We ran DFT (r2SCAN) on MgZnPtO4 (Imma) and found that its ⟨q_Bader⟩(Mg) is 1.75 e, its ⟨q_Bader⟩(Zn) is 1.33 e, its ⟨q_Bader⟩(Pt) is 1.56 e and its ⟨q_Bader⟩(O) is -1.16 e.
When Pt₉RhNb₂ (P4/mmm) is calculated with DFT (r2SCAN), the ⟨q_Bader⟩(Nb) is 1.72 e, the ⟨q_Bader⟩(Rh) is 0.16 e and the ⟨q_Bader⟩(Pt) is -0.40 e.